Computed values

Calculations on the band of the O-H stretch of OH bonded to Si (one mode per cell) at the reacting site after the step O-SiMe3* + SiCl4 → O-SiCl3* + SiMe3Cl (earlier: SiMe3(NMe2) binds at O-H and loses NMe2 as HNMe2) on hydroxylated (101) face of α-cristobalite SiO$_2$ with 4.9 OH nm⁻² present as single silanols (1.6 nm² cell) with r2SCAN+rVV10 (remark: not checked against measurements; the product may have lower forms) yield an infrared band strength per cell for out-of-plane polarisation of 42 km/mol.
Calculations on (CH3)3CNH2 adsorbed on Ir(111) precovered with 1.9 hfac per nm² (1.61 nm² cell, hfac: hexafluoroacetylacetonate) with RPBE//rev-vdW-DF2 (remark: the same calculation in rev-vdW-DF2 missed its lab check on clean surfaces; the clean surface's cell may differ in width) yield an adsorption energy relative to that on the clean surface (positive = destabilized) of 0.59 eV.
Calculations on an N atom (in C8H25N4Sn; bonded to 2 C and Sn, and to Hf of the surface) of reacted Sn(NMe2)4 (turned into C8H25N4Sn (with H from the slab, on Hf and O)) on OH-terminated m-HfO$_2$(001) (7.6 bridging OH nm⁻²) (coverage 0.95 per nm²) with PBEsol ΔSCF on r2SCAN+rVV10 geometries (remark: its lab check passed, but had no case like this; other products may be lower) yield a N 1s BE (vs. E$_{vac}$ of the adsorbate-free surface, one-point calibration to experiment) of 403.42 eV.
With rev-vdW-DF2//r2SCAN+rVV10, we obtain for F-covered Si(111) at 10.4 F atoms/nm², starting from the clean (2×2) reconstruction with adatoms and rest atoms (1.53 nm² cell) (remark: a rebuilt layer, which a real surface needn't reach; r2SCAN+rVV10 missed its lab check on level shifts) a ΔE$_{vac}$ vs. the unmodified surface (referenced to the potential deep in the slab) of 1.54 eV.
Calculations on the gas-phase proton-transfer reaction TiCl$_2$F$_2$ + HF → TiClF$_3$ + HCl with r2SCAN-D4//ωB97X-D3(BJ) (remark: the same calculation in ωB97M-V missed its lab check on transition metals' reaction enthalpies) yield a H(products) − H(reactants) at 298 K of -28.8 kJ mol⁻¹.
With LDA on r2SCAN+rVV10 geometries, we obtain for an unsupported (010) nanosheet comprising 6 cationic layers of orthorhombic Pca21-Hf$_{0.5}$Zr$_{0.5}$O$_2$ (polar axis c, Hf and Zr in alternate planes, 2×1 cell, bare, doped with 1 Si for Hf per 53 Å² cell, dopants in the middle layers) (remark: not checked against measurements) a Si solution energy E$_{sol}$ (α-cristobalite as source, monoclinic HfO$_2$ as by-product) of 0.653 eV per Si and an absolute difference in vacuum-level step between the doped and undoped films of 0.17 eV.
Calculations on the loss of one H atom from adsorbed HCOOH to the Mo(110) surface, leaving COOH* and H*, at a CO precoverage of 7.1 per nm² (1.12 nm² cell) with RPBE//rev-vdW-DF2 (remark: not checked against measurements) yield a Δ$_r$E for separately adsorbed species of -0.71 eV.
Calculations on the ligand transfer F* + SiCl3(CH3) → Cl* + SiFCl2(CH3), which hands Cl to a top Si atom (originally bonded to 3 N and 1 F) on β-Si$_3$N$_4$(0001) (θ_F = 6.0 nm⁻², θ_NH = 6.0 nm⁻²) (1.50 nm² cell) with transition-state theory on rev-vdW-DF2//r2SCAN+rVV10 (remark: r2SCAN+rVV10 missed its lab check on barriers) yield a log10 of the gas-surface reaction rate per open site in s⁻¹ at 1 Torr and 150 °C, gas phase as the initial state of -23.3, a log10 of the gas-surface reaction rate per open site in s⁻¹ at 1 Torr and 250 °C, gas phase as the initial state of -18.8, a log10 of the gas-surface reaction rate per open site in s⁻¹ at 1 Torr and 350 °C, gas phase as the initial state of -15.7, a log10 of the unimolecular rate constant in s⁻¹ at 150 °C, adsorbed state to transition state of -15.4, a log10 of the unimolecular rate constant in s⁻¹ at 250 °C, adsorbed state to transition state of -10.3 and a log10 of the unimolecular rate constant in s⁻¹ at 350 °C, adsorbed state to transition state of -6.8.
Calculations on an O atom (neighbours In at 2.08 Å (which has 5 O), In at 2.12 Å (4 O), In at 2.38 Å (4 O); H at 2.25 Å; 2.16 Å from the defect) at an O vacancy with one H 3.5 Å away (charge -1; as H on metal; the missing O was bonded to 3 In and 1 Ga; the metals nearest to the vacant site are In at 1.6 Å, In at 1.8 Å, In at 2.2 Å, Zn at 3.5 Å and Ga at 3.6 Å) in amorphous InGaZnO4 with HSE06 ΔSCF on r2SCAN geometries (remark: not checked against measurements; a learned potential made the glass; metals trap two of the electrons, and in HSE06 such forms are almost never as stable as charge +1; without the cell's charged background, about 0.2 eV higher per unit of positive charge) yield an O 1s XPS binding energy shift vs. the mean over O atoms in the defect-free film of -1.27 eV.
Calculations on the reaction SiH$_2$I$_2$* → SiHI$_2$* + H* on Si-terminated Mo$_3$Si(110) precovered with 3.0 CO per nm² (1.35 nm² cell) with r2SCAN+rVV10//rev-vdW-DF2 (remark: the same calculation in rev-vdW-DF2 missed its lab check on clean surfaces' barriers; it may split as it lands) yield an activation energy from the adsorbed reactant of 0.15 eV.
Calculations on a C atom (in C4H10N; bonded to 2 H, N and C; one of 2 alike) of the adsorbed product of the step SiH2(NEt2)2 → SiH2(NEt2)* + NEt2* on bare Ge(100), with buckled dimers (p(2×2)) (coverage 0.78 per nm²) with r2SCAN ΔSCF on r2SCAN+rVV10 geometries (remark: not checked against measurements; the product may have lower forms) yield a core-level C 1s binding-energy shift relative to C bonded to 2 H, N and C in gaseous SiH2(NEt2)2 of -0.99 eV, an initial-state part of the C 1s shift (relative to C bonded to 2 H, N and C in gaseous SiH2(NEt2)2) of 0.67 eV and a final-state (screening) part of the C 1s shift (relative to C bonded to 2 H, N and C in gaseous SiH2(NEt2)2) of -1.66 eV.
With r2SCAN ΔSCF on r2SCAN+rVV10 geometries, we obtain for an O atom (bonded to H and C, and to Al of the surface) of intact adsorbed acetic acid on pristine (1-102) facet of α-phase Al$_2$O$_3$ (coverage 0.82 per nm²) (remark: not checked against measurements; at best metastable, as a reacted form is lower) an O 1s core-level shift (CLS) from the O with H and C as bonded neighbors in an isolated AcOH molecule of -1.56 eV, an initial-state effect on the oxygen 1s binding-energy shift with respect to O bound to H and C in gas-phase AcOH of 0.13 eV and a final-state contribution to the O 1s core-level shift vs. gas-phase AcOH O bonded to H and C of -1.69 eV.
Calculations on a Se-on-O substitution in β-gallium oxide (charge +1, spin 1/2, on the O site with 3 Ga at a mean 1.91 Å, about C1 symmetry, nucleus: Se with 3 Ga at 2.32 to 2.51 Å and 1 O at 2.56 Å, part of the defect and with the most spin) with HSE06 (remark: this charge is never the stable one) yield a Voronoi atomic spin population ρ of 0.558 electrons, a s contribution to the site's PAW-sphere spin magnetisation of 0.017 electrons, a local p-channel spin population (PAW-sphere projection) of 0.385 electrons and a d-projected spin magnetization within the atom's PAW sphere of 0.001 electrons.
Calculations on the oxidative addition PtCl2(CO)(g) + PH3(g) → PtH(PH2)Cl2(CO)(g) with ωB97X-D3(BJ) yield an entropy of activation at 298 K with respect to the free reactants (singlet channel, 1 bar standard state) of -151.0 J/(mol K) and a ZPVE term in the enthalpy barrier for the singlet channel with respect to infinitely separated reactants of 3.9 kJ mol⁻¹.
Calculations on In at the Σ5 (001) twist boundary in face-centred cubic Rh (one solute atom per 0.72 nm²) with PBEsol (remark: the same calculation in r2SCAN missed its lab check) yield a segregation energy at the most stable site, relative to a substitutional site in bulk Rh (negative = favorable segregation) of -0.72 eV.
Calculations on the gas-phase protolysis RuH2Cl2 + H2 → RuH3Cl + HCl with collision-limit rate theory on r2SCAN-D4//ωB97X-D3(BJ) (remark: the same calculation in ωB97M-V missed its lab check on rates; no saddle was found, and the real rate may be far lower; a species has a lower, rearranged form; the pair may lose H2 instead; needs a change of spin, so may be far slower; a species is a high-lying singlet, not what would really form) yield a common logarithm of an upper bound on the second-order rate constant in cm³/molecule/s (100 °C, singlet reaction path, infinite-pressure limit) of -27.7, a common logarithm of an upper bound on the second-order rate constant in cm³/molecule/s (200 °C, singlet reaction path, infinite-pressure limit) of -23.5, a common logarithm of an upper bound on the second-order rate constant in cm³/molecule/s (300 °C, singlet reaction path, infinite-pressure limit) of -20.9 and a common logarithm of an upper bound on the second-order rate constant in cm³/molecule/s (400 °C, singlet reaction path, infinite-pressure limit) of -19.0.
Calculations on an O atom (bonded to 2 Ga and 1 Zn; to 2 Ga and 2 Zn without the defect; 3.59 Å from the defect) at an O vacancy with one H 2.5 Å away (charge -1; as H on metal; the missing O was bonded to 2 Ga and 2 Zn; the metals nearest to the vacant site are Zn at 1.6 Å, Ga at 2.1 Å, Ga at 2.2 Å, Zn at 2.4 Å and Ga at 3.6 Å) in amorphous Ga-Zn oxide (Ga:Zn = 2:1) with HSE06 on r2SCAN geometries (remark: such values missed their lab check; a learned potential made the glass; metals trap two of the electrons) yield a ¹⁷O quadrupolar coupling constant C_Q of -2.67 MHz.
Calculations on a substitutional W impurity in cubic diamond (carbon) (charge +1, spin 1/2, about D2d symmetry, nucleus: C with 4 C at 1.54 to 1.56 Å, 2.96 Å from the atom with the most spin, mean of 8 alike) with DD-PBE0 on HSE06 geometries yield a carbon-13 contact hyperfine coupling of 1.15 MHz, a ¹³C anisotropic hyperfine parameter b (A∥ = a + 2b) of 0.72 MHz and a Voronoi atomic spin population ρ of 0.003 electrons.
With HSE06, we obtain for a W-on-Zr substitution in monoclinic zirconia (charge 0, spin 1, about C1 symmetry, nucleus: O with 1 W at 2.15 Å and 3 Zr at 2.16 to 2.27 Å, 2.15 Å from the atom with the most spin) a ¹⁷O principal hyperfine coupling constant (smallest in magnitude) of 0.65 MHz, a ¹⁷O HFC principal value A$_{ii}$ (second largest in magnitude) of -3.45 MHz, a ¹⁷O principal hyperfine coupling constant (largest in magnitude) of 5.03 MHz and a core contribution to the ¹⁷O Fermi contact term of 1.43 MHz.
Calculations on an O atom (bonded to 1 H at 1.01 Å, 1 Zn at 2.02 Å and 2 In at 2.12 to 2.41 Å; bonded to the added H; 6.6 Å into the amorphous In3GaZn2O8 from the other interface) at Sn on In's site with added H (charge +2; 7.1 Å into the amorphous In3GaZn2O8 from the interface) in a stack of bilayer of a-Al$_2$O$_3$ on top of a-In$_3$GaZn$_2$O$_8$ with HSE06 ΔSCF (remark: atoms' shifts narrowly missed their lab check; one small model of the interface) yield an O 1s binding energy shift relative to the average inside the defect-free amorphous In$_3$GaZn$_2$O$_8$ of 1.99 eV.
Calculations on Zr on Al's site in GaAlSb2 (P-4m2) (an ordered alloy, with the pure elements as reservoirs) with r2SCAN+rVV10 with HSE06 band edges (remark: not checked against measurements) yield a formation energy with the Fermi level at midgap of 1.13 eV and a ground-state defect charge for E$_F$ − E$_V$ = E$_g$/2 of 1 e.
With rev-vdW-DF2 on r2SCAN+rVV10 geometries, we obtain for the reaction Al-O + NH3 → Al-NH2 + H-O of one molecule with one Al-O bond in glassy Al$_2$SiO$_5$ (at one 1.7 Å bond picked for a low transition state, with the attacked Al bonded to 4 O, and the leaving O to 2 Al at an angle of 126° to the bond) (remark: barely checked against measurements; a learned potential made the glass; other bonds change too; probably about 0.2 eV too low, to judge by coupled cluster on molecules; the search is unsure in glasses with a metal; the attacked bond doesn't fully break) a transition-state energy relative to the gas-phase molecule and pristine glass of 0.02 eV.
With DD-RSH-CAM, we obtain for a Ni interstitial defect in silicon carbodiimide nitride (Aea2) (remark: this charge state isn't settled) a closest nickel–nitrogen distance, charge state +4 of 2.09 Å, a closest nickel–nitrogen distance, charge state +2 of 2.10 Å, a closest nickel–nitrogen distance, charge state +1 of 2.15 Å, a closest nickel–carbon distance, charge state -1 of 1.83 Å and a closest nickel–nitrogen distance, charge state -3 of 1.92 Å.
With harmonic transition-state theory on RPBE//rev-vdW-DF2, we obtain for RuF$_2$* + H* -> RuF* + HF* on Al/Ru-terminated RuAl (110) (remark: the saddle is only one stage's, and another may be higher; DFT didn't follow the whole path) a log10 k$_{fwd}$ (s⁻¹ per site, unit coverages) at 200 °C of -0.8, a log10 k$_{fwd}$ (s⁻¹ per site, unit coverages) at 300 °C of 1.9, a log10 k$_{fwd}$ (s⁻¹ per site, unit coverages) at 400 °C of 3.7 and a 300 °C reverse rate constant per site at unit coverages, log10(k/s⁻¹) of 6.3.